crystal; system; functional; remark; Si 2p binding energy shift with respect to the average in the interior of defect-free silicon [eV]; initial-state Si 2p CLS vs. the mean line of the defect-free Si interior [eV]; Si 2p final-state shift, referenced to the mean peak position in the interior of the pristine Si [eV]
nitrided SiO2/Si(001); "Si atom (bonded to 1 F at 1.66 Å, 1 N at 1.73 Å and 2 Si at 2.33 to 2.37 Å; bonded to the added F; 1.3 Å into the Si from the interface) at a regular Si-Si bond with added 2 F (charge 0; 1.3 Å into the Si from the interface) in a stack"; PBEsol ΔSCF on HSE06 geometries; "atoms' shifts narrowly missed their lab check; one small model of the interface; the frozen core made Si's shifts 12% too large in test molecules"; 1.68; 1.12; 0.56